First-principles data

Compound	Space group	System	Functional	Remark	Effective mass of electrons [m_e]
KGeH3	P21/m	-	MVS	-	0.60
Na4SeS3	P3m1	-	DFT (PBEsol)	-	0.42
orthorhombic Pb4SeTe2S	Cmmm, No. 65	-	TASK	doubtful	0.20
InSbSTe2	Pm	-	r2SCAN+D3(BJ)	-	0.22
monoclinic MgBeCdSe3	Cc, No. 9	-	DFT (PBEsol)	-	0.16
monoclinic HgIn2PbBr4	C2/m, No. 12	-	DFT (r2SCAN)	-	0.36
monoclinic Mg4TeS3	Cm, No. 8	-	DFT (r2SCAN)	-	0.28
monoclinic In5Ga3Te4Se4	Cm, No. 8	-	HSE06+D3(BJ)	-	0.23
rhombohedral Sn2PtS6	R-3, No. 148	-	TASK	-	0.96
ZrSSe	Pmn21	sheet, 2 layers	DFT (LDA)	-	0.67
monoclinic SrV2O6	C2/m, No. 12	-	r2SCAN+D3(BJ)	doubtful	1.97
ScInTe3	Cmc21	sheet, 1 layer	r2SCAN+rVV10	-	0.32
rhombohedral Ba3Be3As2PH3	R3, No. 146	-	DFT (PBEsol)	-	1.41
tetragonal AcZnPO	P4/nmm, No. 129	-	hybrid DFT (HSE06)	-	0.25
YZnPS	R-3m	sheet, 2 layers	r2SCAN+D3(BJ)	-	0.30
orthorhombic Mg3NiO4	Cmmm, No. 65	-	DFT (r2SCAN)	-	1.44